Within r2SCAN+rVV10, GaSe monolayer, free-standing, with one top-side Se point vacancy and one Hf atom (remark: not checked against measurements; the highest hop lies on one face, not in the crossing; assumes that the spin changes freely; leaving the opening costs more; a lower state that displaces an atom of the sheet isn't counted) is found to have a through-sheet diffusion barrier from the deepest site of 2.40 eV.